DFT results

formula & case & theory & remark & result \\
\hline
Cl on O's site in a stack of amorphous HfO2 between TiN(001) electrodes & 2.4 Å from the electrode's outer plane at interface 1, at a site bonded to 2 Hf + 1 Ti, 8.6×10¹³ per cm² & HSE06 & one site in one model; includes a wider rearrangement of the stack; not checked against measurements & formation energy at the electrode's Fermi level (against Cl2 molecules and O2 molecules) 4.60 eV \\
Y_Hf in an MIM capacitor (monoclinic HfO$_{2}$(010) dielectric, Mo(110) electrodes, 5.6 extra O/nm²) & within the monoclinic HfO$_{2}$ layer, d = 10.5 Å from the electrode's outermost plane, interface 2, 7 O neighbours, 9.4×10¹³ cm^-2 & r²SCAN & one site in one model; not checked against measurements & formation energy at the electrode's Fermi level (against hcp Y and hcp Hf) -0.29 eV \\
Ti vacancy in a stack of amorphous ZrO2 between TiN(001) electrodes with 5.2 more O per nm² & at interface 1, in the electrode monolayer next to the oxide, with 5 N–defect and 1 O–defect bonds, 8.6×10¹³ cm⁻² & GGA-PBEsol & one site in one model; includes another atom's leaving its site; includes a wider rearrangement of the stack; not checked against measurements & formation energy at the electrode's Fermi level (against hcp Ti) 5.16 eV \\
niobium on the hafnium site in an amorphous HfO$_{2}$/amorphous SiO$_{2}$ stack between TiN(001) electrodes with 1.7 excess oxygen atoms per nm² & interface 1 (with the amorphous HfO$_{2}$), 2.6 Å from the electrode's outermost plane, site with 1 N + 6 O neighbours, 8.6×10¹³ per cm² & r²SCAN & one site in one model; not checked against measurements & formation energy at the electrode's Fermi level (against bcc Nb and hcp Hf) 2.88 eV \\
N on O's site in a stack of amorphous Al2O3 between TiN(001) electrodes with 5.2 more O per nm² & 5.3 Å from the electrode's outer plane at interface 1, in the amorphous Al2O3, at a site bonded to 3 Al, 8.6×10¹³ per cm² & LAK & one site in one model; the defect moves or rebonds away from this site; includes a wider rearrangement of the stack; a lone defect's would differ; not checked against measurements & formation energy at the electrode's Fermi level (against N2 molecules and O2 molecules) 4.51 eV \\